Formula, Space group, Method, Remark, Energy of mixing from Pt3S4Te2 and Pt3S4Se2 in the C2/m structure [meV/atom]
Pt3S4TeSe, Cm, optB88-vdW, doubtful: it includes the strain energy of another functional's geometry, 1.868